DFT results

Task: estimate the WC result for ZrFeGa5 (space group P4/mmm, No. 123).
Answer: optical reflectivity at a wavelength of 589 nm 47.61 %, index of refraction n for 589 nm light 3.976, optical extinction coefficient at a wavelength of 589 nm 2.365, index of refraction n for 193 nm light 1.208 and optical extinction coefficient at a wavelength of 193 nm 2.826

Q: What does DFT (r2SCAN) give for La2Ir3RhGe4 (space group P-4m2, No. 115)?
A: The optical reflectivity at a wavelength of 589 nm is 49.98 %, the index of refraction n for 589 nm light is 2.578, the optical extinction coefficient at a wavelength of 589 nm is 2.795, the index of refraction n for 193 nm light is 2.126 and the optical extinction coefficient at a wavelength of 193 nm is 1.976.

Task: estimate the r2SCAN-L result for RuCo2CuAl4 (space group R-3m, No. 166).
Answer: optical reflectivity at a wavelength of 589 nm 48.68 %, index of refraction n for 589 nm light 2.161, optical extinction coefficient at a wavelength of 589 nm 2.618, index of refraction n for 193 nm light 1.901 and optical extinction coefficient at a wavelength of 193 nm 2.309

Task: estimate the mBEEF result for ε-Fe2N-type W2C (+2% isotropic strain within the (11-20) plane).
Answer: optical reflectivity at a wavelength of 589 nm 52.52 %, index of refraction n for 589 nm light 3.433, optical extinction coefficient at a wavelength of 589 nm 3.044, index of refraction n for 193 nm light 2.239 and optical extinction coefficient at a wavelength of 193 nm 2.224